Calculated properties

With DFT (PBEsol), we obtain for Cl2 Li5 N1 (R-3m, #166) (uniaxial [1-100] strain of -0.75%) a strain-induced change in total energy of 0.188 meV per atom and a σ_uniaxial (tensile > 0) of -0.600 GPa.
With PET-OMat-S (machine-learned potential), we obtain for A7 Sb (-3% biaxial (10-10) strain at constant perpendicular cell length) a strain-induced change in total energy of 15.67 meV per atom and an average of the two in-plane principal stresses (tension taken as positive) of -3.000 GPa.
Calculations on Cl8 Hf1 Sn1 (P2, #3) (-4.5% strain along [100], no Poisson relaxation) with PBE+D3(BJ) yield a strain-induced change in total energy of 8.701 meV per atom and a σ_uniaxial (tensile > 0) of -2.028 GPa.
Calculations on ordered Cd0.5Zn0.5Ge2O5 (Amm2, #38) (-2.4% biaxial (001) strain at constant perpendicular cell length) with PET-OMAD-S+D3(BJ) (machine-learned potential) (remark: doubtful: it relaxed to a cell whose proportions differ from the given one's by over 8%) yield a strain-induced change in total energy of 16.45 meV per atom and an average of the two in-plane principal stresses (tension taken as positive) of -10.40 GPa.
With PET-OMat-S (machine-learned potential), we obtain for Co2 Pd1 (P-3m1, #164) (uniaxial [0001] strain of +0.75%) a strain-induced change in total energy of 0.650 meV per atom and a σ_uniaxial (tensile > 0) of 2.181 GPa.
Calculations on Ga3PAs2 (P3m1) (-3% uniaxial strain along [1-100]) with GFN1-xTB (tight binding) yield a strain-induced change in total energy of 6.063 meV per atom and a σ_uniaxial (tensile > 0) of -2.772 GPa.
With MACE-MPA-0 (machine-learned potential), we obtain for As2 In4 N1 P1 (R3m, #160) (-4.5% strain along [0001], no Poisson relaxation) a strain-induced change in total energy of 20.14 meV per atom and a σ_uniaxial (tensile > 0) of -5.854 GPa.
Calculations on a nanosheet of Mo1 S2 (in-plane strain: -2.4%, biaxial) with GFN1-xTB (tight binding) yield a strain-induced change in total energy of 12.63 meV per atom and an avg. in-plane σ2D (tension > 0) of -2.844 N/m.